First-principles data

cubic RuAl (space group No. 221), [011]-oriented step edge on the aluminum-terminated (100) face, one-layer steps separated by 12.6 Å terraces on vicinal (6 1̄ 1), unreconstructed and stoichiometric, minimum-energy edge termination in PBEsol with chemical potentials halfway between their limits, edge atom with fewest neighbors is Al with 6 by r2SCAN+rVV10 on rescaled PBEsol geometries (remark: such dipoles came out smaller than the few measured ones) → step dipole moment per period (positive if it lowers the work function) -0.789 D
a-In–Ga–Zn–O with cation ratio In:Ga:Zn = 2:2:1, O atom (bonded to 1 In, 2 Ga and 1 Zn at 1.85 to 2.35 Å), pristine structure from quench run 1 by HSE06 on r2SCAN geometries (remark: such values missed their lab check; a learned potential made the glass) → quadrupole coupling C_Q of ¹⁷O 2.47 MHz
reaction TiI* + H* → Ti* + HI* on Si-terminated TiSi(210) (axes b < c < a) by harmonic transition-state theory on optB88-vdW//rev-vdW-DF2 (remark: the same calculation in rev-vdW-DF2 missed its lab check on barriers; probably too high; no saddle, and the path may rise further) → log10 of the forward rate constant in s⁻¹ (200 °C, per site at unit coverages) -10.6, log10 of the forward rate constant in s⁻¹ (300 °C, per site at unit coverages) -6.2, log10 of the forward rate constant in s⁻¹ (400 °C, per site at unit coverages) -3.1, log10 of the backward rate constant in s⁻¹ (300 °C, per site at unit coverages) 12.4
perovskite modification of BaTiO₃, (110) film at -2% biaxial strain, space group Amm2, pseudocubic axes a ≤ b, single domain at 0 K and fixed strain by r2SCAN+rVV10 with PBEsol's Born charges and ε∞ (remark: this method missed its lab check; the cell is polar, so this may be a frozen ferroelectric's response) → permittivity between fields of ±1 MV/cm (normal to the film) 34.8, polarization induced by 1 MV/cm (normal to the film, in the stiffer sense) 2.80 μC/cm², energy density stored at 1 MV/cm (normal to the film, in the stiffer sense) 1.36 J/cm³
Cu (111), bare, reaction Si(nBu)(OH)3 → C4H11O3Si* + H* (by C-H scission; Si(nBu)(OH)3 = butyltrihydroxysilane), surface cell area 0.88 nm², p = 10 Pa by transition-state theory on rev-vdW-DF2//r2SCAN+rVV10 (remark: this method missed its lab check on sticking probabilities; crowded by its periodic images; with estimated vibrations) → log10 of the rate constant of the reaction from the adsorbed state in s⁻¹ (250 °C) -0.6
non-crystalline InGaZnO₄, O atom (bonded to 2 Ga and 1 Zn; 2.83 Å from the defect) at an O vacancy holding two H (charge 0; as two H on metals; the missing O was bonded to 1 In, 1 Ga and 1 Zn; nearest metals Ga at 1.9 Å, Zn at 2.3 Å, In at 2.5 Å, Ga at 2.8 Å and Ga at 3.1 Å) by DFT (r2SCAN) (remark: such values missed their lab check; a learned potential made the glass; includes a lasting rearrangement of the glass) → quadrupole coupling C_Q of ¹⁷O 6.06 MHz, field-gradient asymmetry η 0.32
bare NiAl(110), surface Al atom (bonded to 6 Ni and 2 Al, and to N of the adsorbate; 0.3 Å above the adsorbate-free surface's top heavy atom) beside intact adsorbed HNEt2, coverage 1.08 per nm² by r2SCAN ΔSCF on r2SCAN+rVV10 geometries (remark: its lab check passed, but had no case like this) → core-level Al 2p3/2 binding-energy shift (relative to the substrate's own line) 0.30 eV, initial-state part of the Al 2p3/2 shift (relative to the substrate's own line) 0.43 eV, final-state (screening) part of the Al 2p3/2 shift (relative to the substrate's own line) -0.13 eV
gaseous WI6, name: tungsten hexaiodide by binary-encounter-Bethe (BEB) theory on Hartree-Fock orbitals with an ωB97M-V threshold (remark: not checked against measurements; Hartree-Fock's electronic state may differ from DFT's) → total electron-impact ionization cross section at 10 eV 1.30 Å², total electron-impact ionization cross section at 12 eV 5.11 Å², total electron-impact ionization cross section at 15 eV 11.6 Å², total electron-impact ionization cross section at 20 eV 20.9 Å², total electron-impact ionization cross section at 30 eV 30.6 Å², total electron-impact ionization cross section at 50 eV 35.8 Å²
zinc-blende SiC, B on the C site (B_C), 3C polytype, charge +1, spin 1, about C3v symmetry, nucleus: Si with 3 C at 1.89 Å and 1 B at 1.93 Å, 1.93 Å from the atom with the most spin by hybrid DFT (HSE06) (remark: the ground state is unsure) → net spin on the atom (in its Voronoi cell) 0.001 electrons, net s spin on the atom (in its PAW sphere) -0.004 electrons, net p spin on the atom (in its PAW sphere) -0.011 electrons, net d spin on the atom (in its PAW sphere) 0.012 electrons
Ru (space group P63/mmc), C trapped at a vacancy, C next to 5 Ru by DFT (r2SCAN) → Bader charge of C -0.71 e, Bader volume of C 8.7 Å³
gas-phase reaction CH2CCHCCH → CHCCHCCH + H by a collision-limit estimate on ωB97M(2)//PBE0-D3(BJ) with Lindemann falloff (remark: not checked against measurements) → log10 of an upper bound on the rate constant in s⁻¹ (300 °C, in 100 Pa of N2) -15.8
gaseous InCl(NH3)⁻, doublet, in loosely held pieces, anion of: amminechloroindium by ωB97X-D3(BJ) → Hirshfeld charge on the In atom -0.43 e, Hirshfeld charge on the Cl atom -0.51 e, Hirshfeld spin population on the In atom 0.92, Hirshfeld spin population on the Cl atom 0.04
solid Zr(C7H7)2Cl2 (C7H7 has SMILES C=Cc1cc[cH-]c1), molecular crystal, SG C2/c, 2 f.u./primitive cell by PBE0-D4//rev-vdW-DF2 (remark: the same calculation in rev-vdW-DF2 missed its lab check on differences between like compounds; melting and decomposition are ignored; this method overstates metal-organics' vapor pressures, on average over tenfold) → log10 of the vapor pressure in Pa (25 °C) -3.0, log10 of the vapor pressure in Pa (125 °C) 2.0, log10 of the vapor pressure in Pa (175 °C) 3.6, log10 of the vapor pressure in Pa (225 °C) 4.9, sublimation temperature at a vapor pressure of 1 Torr 402 K
a-In–Ga–Zn–O with cation ratio In:Ga:Zn = 1:4:1, In atom (bonded to 5 O; 3.11 Å from the defect) at an O vacancy holding two H (charge +2; as one H on metal and a hydroxyl; the missing O was bonded to 3 Ga; nearest metals Ga at 1.8 Å, Ga at 2.4 Å, Ga at 2.8 Å, Ga at 2.9 Å and Ga at 3.1 Å) by DFT (r2SCAN) (remark: not checked against measurements; a learned potential made the glass; without the cell's charged background, about 0.2 eV higher per unit of positive charge; with the core hole its sign may differ) → initial-state In 1s binding-energy shift (relative to its element's mean in the defect-free film) 0.23 eV, initial-state In 1s binding-energy shift (relative to the same atom without the defect) 0.61 eV
a shorted capacitor of wurtzite ZnO (0001) between Al(111) electrodes, 8 cation planes thick, fcc Al strained to fit the film, single domain, planes counted from the interface that the polarization points away from by r2SCAN+rVV10 (remark: not checked against measurements; an electrode reconstructed; an interface reacted) → out-of-plane polar cation-anion offset in cation plane 7 0.68 Å, out-of-plane polar cation-anion offset in cation plane 8 -2.89 Å
gaseous TeMe2 by PBE0-D3(BJ) → dipole moment 1.35 D, HOMO energy -5.67 eV, calculated HOMO-LUMO gap 5.10 eV, zero-point energy 191.9 kJ/mol, standard entropy at 298 K 313 J/(mol K), harmonic wavenumber of the strongest infrared band 1459 cm-1
N2 adsorbed on Ir(111), with a quarter layer of O in fcc hollows (2×2), coverage 0.98 per nm², intact by rev-vdW-DF2 → shortest bond from adsorbate N to surface Ir 1.94 Å
gas-phase reaction ZnMeBr → ZnBr + Me by a collision-limit estimate on CCSD(T)//PBE0-D3(BJ) (remark: not checked against measurements) → log10 of an upper bound on the high-pressure rate constant in s⁻¹ (200 °C) -17.7, log10 of an upper bound on the high-pressure rate constant in s⁻¹ (300 °C) -11.4, log10 of an upper bound on the high-pressure rate constant in s⁻¹ (400 °C) -7.1
reaction cyclo[CH(SiI3)CHCHCHCH]* → cyclo[CH(SiI2)CHCHCHCH]* + I* on IrSi(011) by non-spin-polarized r2SCAN+rVV10//rev-vdW-DF2 in VASP (remark: the same calculation in rev-vdW-DF2 missed its lab check; these minima needn't be the lowest) → forward barrier from the local minimum just before the transition state 0.848 eV, reverse barrier from the local minimum just after the transition state 0.237 eV
amorphous SiO2 with 4.1 OH per nm², Si3H8 adsorbed, 1.45 nm² cell by transition-state theory on HSE06-D3(BJ)//r2SCAN+rVV10 (remark: not checked against measurements; one patch of a glass that a learned potential made; the slab has a lower form) → Arrhenius activation energy of molecular desorption (250 °C) 0.73 eV, log10 of the rate constant of molecular desorption in s⁻¹ (150 °C) 8.4, log10 of the rate constant of molecular desorption in s⁻¹ (250 °C) 10.1, log10 of the rate constant of molecular desorption in s⁻¹ (350 °C) 11.2, log10 of the rate constant of molecular desorption in s⁻¹ (450 °C) 12.0
gas-phase dissociative electron attachment e⁻ + ZnH(OSiMe3) → Zn(OSiMe3)⁻ + H by PBE0-D3(BJ)//ωB97X-D3(BJ) (remark: not checked against measurements) → thermochemical threshold energy at 0 K 1.49 eV
ligand redistribution Al(CH₃)₂Cl(g) + AlH₃(g) → AlH(CH₃)Cl(g) + AlH₂(CH₃)(g) by collision-limit rate theory on ωB97M-V//ωB97X-D3(BJ) (remark: not checked against measurements; no saddle was found, and the real rate may be far lower; the pair may be trapped as a complex) → log10 of an upper bound on the rate constant in cm³ molecule⁻¹ s⁻¹ (100 °C, high-pressure limit) -9.4, log10 of an upper bound on the rate constant in cm³ molecule⁻¹ s⁻¹ (200 °C, high-pressure limit) -9.4, log10 of an upper bound on the rate constant in cm³ molecule⁻¹ s⁻¹ (300 °C, high-pressure limit) -9.3, log10 of an upper bound on the rate constant in cm³ molecule⁻¹ s⁻¹ (400 °C, high-pressure limit) -9.3
glassy Si₂N₂O, reaction Si-N + NH3 → Si-NH2 + H-N of one molecule with one Si-N bond, minimum from a search over such bonds by PBE0-D3(BJ) on r2SCAN+rVV10 geometries (remark: barely checked against measurements; a learned potential made the glass; probably about 0.2 eV too low, to judge by coupled cluster on molecules) → transition-state energy (relative to the free gas and the empty glass) -0.07 eV
SiFI adsorbed on Si-terminated ZrSi2(021) (axes c < a < b) by optB88-vdW//rev-vdW-DF2 (remark: the same calculation in rev-vdW-DF2 missed its lab check) → formation energy (against HF(g), SiH4(g), HI(g) and H2(g)) -2.90 eV